Task: estimate the r²SCAN result for NiV₂S₄ in C2/m, No. 12.
Answer: electrons per atom (filled shells, Ni 3d) 8.5, band centre from the Fermi level (filled shells, Ni 3d) -2.67 eV, electrons per atom (filled shells, V 3d) 3.7, band centre from the Fermi level (filled shells, V 3d) -2.30 eV, electrons per atom (filled shells, S 3p) 4.7 and band centre from the Fermi level (filled shells, S 3p) -3.88 eV

Q: What does r²SCAN give for V₆FeSi in Pm3̄, No. 200?
A: The electrons per atom (filled shells, V 3d) is 4.0, the band centre from the Fermi level (filled shells, V 3d) is -1.80 eV, the electrons per atom (filled shells, Fe 3d) is 6.8, the band centre from the Fermi level (filled shells, Fe 3d) is -2.29 eV, the electrons per atom (filled shells, Si 3p) is 3.2 and the band centre from the Fermi level (filled shells, Si 3p) is -3.90 eV.

Task: estimate the r²SCAN result for NaGa₂VO₆ in C2/c, No. 15.
Answer: electrons per atom (filled shells, O 2p) 4.9 and band centre from the valence band top (filled shells, O 2p) -2.29 eV

Task: estimate the r²SCAN result for Ba₆Y₂W₃O₁₈ in R3̄m, No. 166.
Answer: electrons per atom (filled shells, Ba 5p) 5.9, band centre from the valence band top (filled shells, Ba 5p) -10.68 eV, electrons per atom (filled shells, Y 4d) 1.3, band centre from the valence band top (filled shells, Y 4d) -2.49 eV, electrons per atom (filled shells, W 5d) 3.1 and band centre from the valence band top (filled shells, W 5d) -3.96 eV

Q: What does r2SCAN+rVV10 give for CsBe2Cl5 in C2?
A: The electrons per atom (filled shells, Cs 5p) is 6.0, the band centre from the valence band top (filled shells, Cs 5p) is -5.55 eV, the electrons per atom (filled shells, Cl 3p) is 5.4 and the band centre from the valence band top (filled shells, Cl 3p) is -1.44 eV.

Task: estimate the r²SCAN result for CsK2LiH4 in Cmcm.
Answer: electrons per atom (filled shells, Cs 5p) 6.0, band centre from the valence band top (filled shells, Cs 5p) -8.03 eV, electrons per atom (filled shells, K 3p) 6.0, band centre from the valence band top (filled shells, K 3p) -12.77 eV, electrons per atom (filled shells, H 1s) 1.6 and band centre from the valence band top (filled shells, H 1s) -0.53 eV

Task: estimate the r²SCAN result for IrHgIn₃ in Pm3̄m, No. 221.
Answer: electrons per atom (filled shells, In 5p) 1.8 and band centre from the Fermi level (filled shells, In 5p) -3.27 eV

Q: What does r2SCAN+U+rVV10 give for KBaMnCl₅ in C2/c, No. 15?
A: The electrons per atom (filled shells, Cl 3p) is 5.7 and the band centre from the valence band top (filled shells, Cl 3p) is -1.46 eV.

Task: estimate the r²SCAN result for LaNiSi in P2₁3, No. 198.
Answer: electrons per atom (filled shells, Si 3p) 3.0 and band centre from the Fermi level (filled shells, Si 3p) -2.93 eV

Q: What does r²SCAN give for Ti₄RuCu in P4/mmm, No. 123?
A: The electrons per atom (filled shells, Ti 3d) is 2.9, the band centre from the Fermi level (filled shells, Ti 3d) is -1.37 eV, the electrons per atom (filled shells, Ru 4d) is 7.4, the band centre from the Fermi level (filled shells, Ru 4d) is -2.75 eV, the electrons per atom (filled shells, Cu 3d) is 9.7 and the band centre from the Fermi level (filled shells, Cu 3d) is -3.40 eV.

Q: What does r²SCAN give for RbCdRhF₆ in Imma, No. 74?
A: The electrons per atom (filled shells, F 2p) is 5.7 and the band centre from the valence band top (filled shells, F 2p) is -4.13 eV.

Q: What does r²SCAN give for Rb2(H6TeO6)(SO4) in P21/c?
A: The electrons per atom (filled shells, Te 5p) is 1.4, the band centre from the valence band top (filled shells, Te 5p) is -6.09 eV, the electrons per atom (filled shells, S 3p) is 1.2, the band centre from the valence band top (filled shells, S 3p) is -5.54 eV, the electrons per atom (filled shells, O 2p) is 5.0 and the band centre from the valence band top (filled shells, O 2p) is -2.67 eV.